trigonal In1 Ni1 in P3m1, trigonal, on the lattice of AgIn; DFT-r2SCAN; calculated band gap 0.00 eV